First-principles data

When a pair made of a F-for-O substitution and a Hf-for-Al substitution in theta-aluminum oxide (-1 charge state, total spin 1/2, 3-coordinate O site (average O–Al distance 1.83 Å) and 6-coordinate Al site (average Al–O distance 1.93 Å), approximate point group C1) is calculated with HSE06 hybrid DFT, the total aluminum spin population is 0.28 electrons, the total fluorine spin population is 0.05 electrons, the total hafnium spin population is 0.44 electrons and the total oxygen spin population is 0.22 electrons.
When a pair made of a S-for-N substitution and a S-for-N substitution in wurtzite aluminum nitride in #186 (q = -1, S = 1/2, approximate Cs symmetry) is calculated with r2SCAN on HSE06 geometries, the total aluminum spin population is 0.64 electrons, the total nitrogen spin population is 0.36 electrons and the total sulfur spin population is 0.00 electrons.